First-principles data

| formula | case | theory | Nb displacement from the ideal lattice site [angstrom] |
|---|---|---|---|
| cubic GaAs | Nb replacing Ga, charge +1, 1 unpaired electron | r2SCAN | 0.00 |